cubic Y2O3 (Ia-3), Al on Y's site next to a vacancy of O, charge +1, spin 1/2, on the Y site with 6 O at a mean 2.28 Å, about C1 symmetry, nucleus: Y with 5 O at 2.20 to 2.34 Å, 4.1 Å from the atom with the most spin; hybrid DFT (HSE06) (remark: hardly checked against measurements for such a metal; the orbital term is left out, and may be large; the isotropic part lacks core polarization); yttrium-89 principal hyperfine coupling closest to zero -67.5 MHz; intermediate-magnitude principal value of the ⁸⁹Y hyperfine tensor -67.8 MHz; largest-magnitude principal value of the ⁸⁹Y hyperfine tensor -82.6 MHz
ordered Hf0.5Zr0.5O2 (Pc), H–Y complex (H_i–Y_Hf), polar orthorhombic phase, Hf and Zr in alternate (001) planes, charge +1, spin 1/2, about C1 symmetry, nucleus: Y with 8 O at 2.14 to 3.06 Å and 1 H at 2.74 Å, part of the defect, 2.38 Å from the atom with the most spin; hybrid DFT (HSE06) (remark: the isotropic part lacks core polarization); yttrium-89 principal hyperfine coupling closest to zero -0.21 MHz; intermediate-magnitude principal value of the ⁸⁹Y hyperfine tensor 1.51 MHz; largest-magnitude principal value of the ⁸⁹Y hyperfine tensor 1.58 MHz